Computed values

Crystal & System & Theory & Remark & Result \\
\hline
Mo(110) with a (2×1) half-layer of O in threefold hollows & band of the rock of CH3 bonded to Si (mixed with the antisymmetric Si-C stretch of CH3 bonded to Si; the 2nd highest in wavenumber of 3 such; 2 modes per cell) at the reacting site after the step SiMe3(NMe2) → SiMe3* + NMe2*, computational cell 1.1 nm² in area & DFT-PBEsol & not checked against measurements; the product may have lower forms & per-cell infrared absorption intensity for light polarized normal to the surface 18 km/mol \\
β-phase Si3N4 (0001) surface with areal densities of 6.0 NH2/nm² and 6.0 NH/nm² & band of the Si-N stretch of NH2 bonded to Si (mixed with the motion of the slab's own bonds; the lower in wavenumber of 2 such; one mode per cell) at the reacting site after the step N-H* + Hf(NMe2)4 → N-Hf(NMe2)3* + HNMe2, computational cell 1.5 nm² in area & DFT-PBEsol & not checked against measurements; the product may have lower forms; less sure, as it couples to atoms that were held; rough, from few k-points & in-plane infrared intensity I_x + I_y per cell 67 km/mol \\
amorphous SiO2 slab bearing 4.1 OH per square nanometer of surface & band of the Si-O stretch of O bonded to Hf and Si (mixed with the Si-O stretch of OH bonded to Si; one mode per cell) at the reacting site before the step O-H* + O-Hf(C5H5)(NMe2)2* → (O)2Hf(C5H5)(NMe2)* + HNMe2 (earlier: HfCp(NMe2)3 binds at O-H and loses NMe2 as HNMe2), computational cell 1.5 nm² in area & DFT-PBEsol & not checked against measurements; one small patch, and a learned potential made the glass & per-cell infrared absorption intensity for light polarized normal to the surface 61 km/mol \\
amorphous InGaZnO4 slab bearing 6.9 OH per square nanometer of surface & band of the bend of OH bonded to Ga and In (mixed with the W-F stretch of F bonded to W; the 4th highest in wavenumber of 4 such; one mode per cell) at the reacting site after the step O-H* + O-WF5* → (O)2WF4* + HF (earlier: WF6 binds at O-H and loses F as HF), computational cell 1.2 nm² in area & DFT-PBEsol & not checked against measurements; one small patch, and a learned potential made the glass; the product may have lower forms; rough, from few k-points & in-plane infrared intensity I_x + I_y per cell 120 km/mol \\
hydroxylated α-Al2O3(0001), with 15.3 bridging OH per nm² & band of the antisymmetric Hf-O stretch of OH bonded to Hf (mixed with the bend of OH bonded to Hf; the higher in wavenumber of 2 such; one mode per cell) at the reacting site before the step O-H* + O-Hf(OH)3* → (O)2Hf(OH)2* + H2O (earlier: HfCl4 binds at O-H and loses Cl as HCl, then H2O replaces the grafted group's Cl with OH, releasing HCl (three times)), 1.4 nm² cell & DFT-PBEsol & not checked against measurements; rough, from few k-points & in-plane infrared intensity I_x + I_y per cell 73 km/mol \\
hydroxylated m-HfO2(-111) (2.3 terminal OH and 2.3 μ-OH per nm²) & band of the antisymmetric deformation of CH3 bonded to S (2 modes per cell) at the reacting site after the step OH* + MeSO3H → O3SMe* + H2O, computational cell 1.3 nm² in area & rev-vdW-DF2 & not checked against measurements; the product may have lower forms & per-cell infrared absorption intensity for light polarized normal to the surface 1.7 km/mol \\
clean Si(001)-2×1 & band of the wag of AsH2 bonded to Si (one mode per cell) at the reacting site after the step AsH3(g) → AsH2* + H* (at the two atoms of one dimer (bare Si and bare Ge)), 2.4 nm² cell & r2SCAN+rVV10 & not checked against measurements; the product may have lower forms & per-cell infrared absorption intensity for light polarized normal to the surface 4.9 km/mol \\
clean Ru(0001) & band of the C-H stretch of CH3 bonded to Si (the lower in wavenumber of 2 such; one mode per cell) at the reacting site after the step SiMe3* → SiMe2* + Me* (earlier: SiMe3(NMe2) dissociates at its bond to NMe2), computational cell 1.0 nm² in area & rev-vdW-DF2 & not checked against measurements; the product may have lower forms & per-cell infrared absorption intensity for light polarized normal to the surface 0.0 km/mol \\
hydroxylated MgO(111), with 13.1 bridging OH per nm² & band of the antisymmetric N-C stretch of CH3 bonded to N (3 modes per cell) at the reacting site after the step O-H* + Hf(NMe2)4 → O-Hf(NMe2)3* + HNMe2, 0.9 nm² cell & DFT-PBEsol & not checked against measurements; the product may have lower forms & per-cell infrared absorption intensity for light polarized normal to the surface 10 km/mol \\
clean W(110) & band of the skeletal bend at CH bonded to two C and two W (mixed with the W-C stretch of CH bonded to two C and W; one mode per cell) at the reacting site after the step RuCp2 → Ru(C5H5)* + C5H5*, computational cell 1.1 nm² in area & r2SCAN+rVV10 & not checked against measurements; the product may have lower forms & per-cell infrared absorption intensity for light polarized normal to the surface 0.1 km/mol \\
GaN(10-10) passivated with one NH2 group on every outermost Ga and one H atom on every outermost N & band of the N-H stretch of weakly hydrogen-bonded NH bonded to three Ga (one mode per cell) at the reacting site after the step N-H* + SiMe3(NMe2) → N-SiMe3* + HNMe2, computational cell 1.0 nm² in area & r2SCAN+rVV10 & not checked against measurements; the product may have lower forms & per-cell infrared absorption intensity for light polarized normal to the surface 4.1 km/mol \\